Simulation summary

SrCuSF (space group P4/nmm, #129) / PBEsol / mean electron mass: 0.32 electron masses
LaAg2Pb2 (space group I4/mmm, #139) / PET-MAD-S 1.6 (machine-learned potential) / energy of formation: -0.28 eV per atom
TlAuCdS2 (space group P2/c) / PET-MAD-S 1.6 (machine-learned potential) / lowest optical phonon at the zone centre (negative if imaginary): 29.95 cm⁻¹
In2AlSe4 (space group I-4, #82), (001) biaxial strain, ε_∥ = +1.5%, ε_⊥ = 0 / PET-OMat-S (machine-learned potential) / energy relative to the unstrained cell: 2.405 meV/atom / mean in-plane stress, positive in tension: 0.802 GPa
Pt2SnSi2 (space group P63/mmc) / LDA / energy of formation: -0.62 eV per atom
Sr2SnP2 (space group Immm) / PBEsol / density of states within about 0.2 eV of the Fermi level: 0.332 states/eV per atom
Cd2FeHgTe4 (space group Pmm2, #25), under uniaxial strain of +1.5% in the [010] direction / HISS / largest spin moment on one atom: 3.691 μB / energy relative to the unstrained cell: 1.098 meV/atom / uniaxial stress, positive in tension: 0.694 GPa
YCoNi3Sn6 (space group Cm, #8) / PBEsol / computed band gap: 0.00 eV
ZnMn2TiO6 (space group R3), +0.75% biaxial strain in the (0001) plane / PBEsol / net moment: 0.20 μB per atom
ZnNi2Br6 (space group P-31m, #162) / G0W0+BSE / binding energy of the lowest direct exciton: 3.123 eV / energy of the lowest bright exciton: 4.841 eV
MnIr3 (space group I4/mmm, #139), parallel spins / WC / computed band gap: 0.00 eV
Ba3GeBr2 (space group Immm, #71) / PET-OMat-S (machine-learned potential) / energy of formation: -1.45 eV per atom
FeAl6Ge2 (space group P-62m, #189) / optPBE-vdW / density of states within about 0.2 eV of the Fermi level: 0.300 states/eV per atom
TiTa2NiSi4 (space group Pm, #6) / r²SCAN / density of states within about 0.2 eV of the Fermi level: 0.327 states/eV per atom
Ga2Al10AsP7Sb4 (space group Cm, #8) / SevenNet-0 (machine-learned potential) / energy of formation: -0.39 eV per atom
C26H18N4Ni (space group Cmc21, #36), under an applied pressure of 1.5 GPa / TM / mean electron mass: 2.14 electron masses